| formula | system | method | remark | result |
|---|---|---|---|---|
| ZrO$_{2}$($\bar{1}$11) (monoclinic, clean surface) | surface O atom (bonded to 3 Zr, and to Zr of the adsorbate; 0.4 Å below the adsorbate-free surface's top heavy atom) beside intact adsorbed Zr(NMe2)4, θ = 0.75 nm⁻² | HSE06 ΔSCF on r2SCAN+rVV10 geometries | its lab check passed, but had no case like this; at best metastable, as a reacted form is lower | O 1s core ionization energy (relative to the vacuum level of the surface with no adsorbate, calibrated using one experimental peak) 534.98 eV; oxygen 1s core-electron binding energy shift (ΔCEBE) from the same level in the substrate -0.20 eV |
| hydroxylated anatase TiO$_{2}$(001) surface (4.7 terminal OH/nm²) | surface O atom (bonded to H and Ti, and to Zr of the adsorbate; donating an H bond to O; 0.1 Å below the adsorbate-free surface's top heavy atom) beside reacted Zr(NMe2)4 (turned into C8H26N4Zr (with H2 from the slab, on O)), θ = 0.78 nm⁻² | r2SCAN ΔSCF on r2SCAN+rVV10 geometries | its lab check passed, but had no case like this; the real surface's full reconstruction is left out; other products may be lower | O 1s core ionization energy (relative to the vacuum level of the surface with no adsorbate, calibrated using one experimental peak) 536.98 eV; oxygen 1s core-electron binding energy shift (ΔCEBE) from the same level in the substrate 1.33 eV; ΔBE_initial(O 1s) vs. substrate peak 0.28 eV; final-state relaxation term in BE(O 1s) − BE(substrate O 1s) 1.05 eV |
| hydroxylated monoclinic ($\bar{1}$11) HfO$_{2}$ with surface densities of 2.3 × 10¹⁴ cm⁻² terminal OH, 2.3 × 10¹⁴ cm⁻² bridging OH and 2.3 × 10¹⁴ cm⁻² H$_{2}$O | surface O atom (bonded to 3 Hf, and to Zn of the adsorbate; 1.9 Å below the adsorbate-free surface's top heavy atom) beside the adsorbed product of the step O-H* + ZnEt2 → O-ZnEt* + C2H6, θ = 0.76 nm⁻² | PBEsol ΔSCF on r2SCAN+rVV10 geometries | its lab check passed, but had no case like this; the product may have lower forms | O 1s core ionization energy (relative to the vacuum level of the surface with no adsorbate, calibrated using one experimental peak) 534.66 eV; oxygen 1s core-electron binding energy shift (ΔCEBE) from the same level in the substrate -0.22 eV |
| α-cristobalite SiO2(101) with 4.9 single silanols per nm² | O atom (in Cl2H2O2W; bonded to H and W; accepting an H bond from O; one of 2 alike) of the adsorbed product of the step O-WCl3(OH)* + H2O → O-WCl2(OH)2* + HCl (earlier: WCl5 binds at O-H and loses Cl as HCl, then H2O replaces the grafted group's Cl with OH, releasing HCl), coverage 0.61 per nm² | PBEsol ΔSCF on r2SCAN+rVV10 geometries | its lab check passed, but had no case like this; the product may have lower forms | O 1s core ionization energy (relative to the vacuum level of the surface with no adsorbate, calibrated using one experimental peak) 537.87 eV; oxygen 1s core-electron binding energy shift (ΔCEBE) from the same level in the substrate -0.07 eV |